Simulation summary

According to DFT-HSE06, Hg4 Se2 Te3 Zn1 (11-20) (R3m, no. 160) (6.6 Å film) has an electron affinity of 4.0 eV.